Computed values

- B2 TiCo in Pm-3m, substitutional Pb impurity at the Co site, sublattice concentration 1/16: DFT (PBEsol) energy of substitution 2.47 eV